DFT results

r²SCAN run on NiCuAl3 (R3m) finished: a = 2.760 angstrom, cell length c = 30.46 angstrom